Computed values

| formula | symmetry | system | theory | remark | result |
|---|---|---|---|---|---|
| the gas-phase dissociative electron attachment e⁻ + Cr(CO)4(NCMe) → Cr(CO)4⁻ + MeCN | - | NCMe: acetonitrile | B2GP-PLYP-D3(BJ)//ωB97X-D3(BJ) | not checked against measurements; spin-contaminated | thermodynamic energy threshold E$_{thr}$ at 0 K -0.08 eV |
| reaction Ta((CH3)3CN)(N(CH3)2)N* → Ta((CH3)3CN)N* + N(CH3)2* on N-terminated ε-TaN(10-11) | - | - | RPBE//rev-vdW-DF2 | - | barrier height from the adsorbed reactant to the transition state 0.90 eV |
| MoF$_2$ + H → MoF + HF reaction with all species adsorbed on Mo(321) | - | - | harmonic transition-state theory on r2SCAN+rVV10//rev-vdW-DF2 | the same calculation in rev-vdW-DF2 missed its lab check on barriers | base-10 logarithm of the per-site forward rate constant in s⁻¹ at 200 °C and unit coverages -8.3; base-10 logarithm of the per-site forward rate constant in s⁻¹ at 300 °C and unit coverages -4.4; base-10 logarithm of the per-site forward rate constant in s⁻¹ at 400 °C and unit coverages -1.7; 300 °C reverse rate constant per site at unit coverages, log10(k/s⁻¹) 9.5 |
| bare Co(0001) | - | surface Co atom (bonded to 9 Co, and to Al and Cl of the adsorbate; 0.1 Å above the adsorbate-free surface's top heavy atom) beside the adsorbed product of the step AlCl3 → AlCl2* + Cl*, coverage 1.19 per nm² | RPBE ΔSCF on r2SCAN+rVV10 geometries | its lab check passed, but had no case like this; the product may have lower forms; about the mean of a spin-split line | XPS chemical shift of Co 2p3/2 from the substrate component -0.21 eV |
| aqueous [RhCl(OH)(H2O)4]⁺ | - | octahedral, singlet | ωB97M-V/SMD//B3LYP-D4 with 12 explicit outer waters | - | net intrinsic atomic orbital charge of the outer-sphere water molecules 0.40 e |
| P3̅m1 HfS$_2$ with As at 6.2×10²⁰ cm⁻³ on 2.08% of S sites | - | bulk layered compound, periodic impurities in the neutral charge state, lattice vectors from r2SCAN+rVV10 before doping, SOC off | r2SCAN on r2SCAN+rVV10 geometries | not checked against measurements; one dopant per cell can't show mixed charge states | ratio of free-carrier concentration in the host bands to dopant concentration 0.00 |
| initial complex formed between IrClF5 and HCl in the gas phase before protolytic cleavage to IrCl2F4 and HF | - | on the quartet potential energy surface | ωB97X-D3(BJ) | - | r_Ir–F (bond cleaved in the reaction) 2.04 Å; bond order (Mayer) of the Ir–F bond broken on going from reactants to products 0.44; r_H–Cl (bond cleaved in the reaction) 1.65 Å; bond order (Mayer) of the H–Cl bond broken on going from reactants to products 0.41; Ir–Cl distance (bond formed in the reaction) 3.65 Å; Mayer bond index of the Ir-Cl bond that the reaction creates 0.04 |
| OH substituting for Te in freestanding single-layer GaTe | - | - | rev-vdW-DF2 | a lower bound, as the guest's own compounds aren't counted; not checked against measurements | formation energy for q = 0, Ga-rich, with μ_O set by O$_2$ gas and μ_H by H$_2$ gas -1.63 eV; formation energy for q = 0, Te-rich, with μ_O set by O$_2$ gas and μ_H by H$_2$ gas -1.05 eV |
| clean CoSi$_2$(111) surface with Si–Co–Si trilayer termination | - | Co atom (bonded to 4 C and Co, and to Si of the surface) of intact adsorbed Co2(CO)8, adsorbed at an areal density of 0.91/nm² | r2SCAN ΔSCF on r2SCAN+rVV10 geometries | not checked against measurements; at best metastable, as a reacted form is lower; less sure for a transition metal in a compound | work-function-corrected Co 2p3/2 BE shift (adsorbate-free surface Φ added) relative to Co bonded to 5 C and Co in gas-phase Co$_2$(CO)$_8$ -1.60 eV; initial-state component of the Co 2p3/2 binding-energy shift with respect to Co bonded to 5 C and another Co in the free Co$_2$(CO)$_8$ molecule (vacuum-referenced by adding the adsorbate-free surface's work function) 0.58 eV; core-hole relaxation part of the work-function-corrected ΔE$_B$(Co 2p3/2) w.r.t. Co attached to 5 C and Co in gas-phase Co$_2$(CO)$_8$ (adsorbate-free surface's φ added) -2.18 eV |
| N,N'-dimethylacetamidinate detachment from adsorbed Al(Me-amd)I2 on aluminum-terminated Ni$_2$Al$_3$(10$\bar{1}$1), leaving AlI$_2$* and Me-amd* | - | Me-amd: N,N'-dimethylacetamidinate | optB88-vdW//rev-vdW-DF2 | this method puts whole depositions too far uphill; an adsorbate has partly split | energy change of the surface reaction, each species adsorbed on its own -0.08 eV |
| amorphous In-Ga oxide (In:Ga = 2:1) | - | O atom (bonded to 2 In and 1 Ga; 3.34 Å from the defect) at interstitial H (charge +1; as a hydroxyl; nearest metals Ga at 2.3 Å, In at 2.4 Å, Ga at 2.6 Å, In at 3.0 Å and In at 3.4 Å) | HSE06 on r2SCAN geometries | such values missed their lab check; a learned potential made the glass | ¹⁷O QCC (C_Q) 4.84 MHz |
| rutile SnO2 | P42/mnm | Se on O's site, neutral, Se relaxed off the site | r²SCAN | - | on-site force constant of Se along the softest direction 7.0 eV/Å²; intermediate principal on-site spring constant k$_{mid}$ of selenium 17.3 eV/Å²; largest eigenvalue of the on-site force-constant matrix of Se 32.7 eV/Å² |
| beta-gallium oxide | - | point defect $\mathrm{Ag_{Ga}}$, charge -1, spin 1/2, on the Ga site with 6 O at a mean 2.00 Å, about C1 symmetry, nucleus: O with 3 Ga at 1.85 to 2.04 Å and 1 Ag at 2.25 Å, 2.25 Å from the atom with the most spin | r2SCAN on HSE06 geometries | - | ¹⁷O quadrupolar coupling constant C$_Q$ -2.70 MHz; site spin magnetisation (Voronoi-cell integration) 0.083 electrons |
| rock-salt lead sulfide | - | point defect $\mathrm{Ru_{Pb}}$ | r2SCAN+rVV10 | - | shortest Ru–S separation, defect charge +3 2.43 Å; displacement of Ru from the lattice site in charge state +3 0.00 Å; shortest Ru–S separation, defect charge +2 2.46 Å; displacement of Ru from the lattice site in charge state +2 0.01 Å; shortest Ru–S separation, defect charge +1 2.47 Å; displacement of Ru from the lattice site in charge state +1 0.02 Å |
| Ge(100)-(2×1) with one SH and one H per dimer, all SH on the same side of the dimer row | - | reaction S-H* + Si2Cl6 → S-Si(SiCl3)Cl2* + HCl (first ligand exchange; SiCl3 = trichlorosilyl), 1.28 nm² surface cell | transition-state theory on HSE06-D3(BJ)//r2SCAN+rVV10 | r2SCAN+rVV10 missed its lab check on barriers | log10 k (s⁻¹) for barrier crossing from the adsorbed state, 300 °C 4.3; log10 k (s⁻¹) for barrier crossing from the adsorbed state, 400 °C 5.4 |
| orthorhombic Hf$_{0.5}$Zr$_{0.5}$O$_2$ film between (001)-oriented tungsten electrodes, with 6.0 extra oxygen atoms per square nanometer | - | W atom (bonded to 2 O at 2.05 to 2.07 Å and 6 W at 2.69 to 3.23 Å; bonded to the added O; in the electrode's outer plane that the polarization points towards) at interstitial O (1.9 Å into the orthorhombic Hf0.5Zr0.5O2 from the electrode's outer plane that the polarization points towards) in a stack | r2SCAN ΔSCF | atoms' shifts narrowly missed their lab check; one small model of the interface; the stack has a lower, rebuilt form; includes a wider rearrangement of the stack | W 4f chemical shift relative to the same atom in the absence of the defect 0.41 eV |